crystal  space group  theory  bulk elastic modulus [GPa]
CdHg5S2Te4  No. 156  PBEsol  45